## Co4Ir2MoNb (C2), superlattice period 2 + 2
SevenNet-0 (machine-learned potential) results
bulk modulus: 206 GPa

## Cu2NiCo (Imm2)
PET-OMat-S (machine-learned potential) results
bulk modulus: 171 GPa

## ordered Mg0.75Zn0.25Se0.25S0.25Te0.5 (Pmm2), superlattice period 1 + 1
PET-MAD-S 1.6 (machine-learned potential) results
bulk modulus: 46 GPa

## ZnPt2Ni (P4/mmm)
PET-OMat-S (machine-learned potential) results
bulk modulus: 194 GPa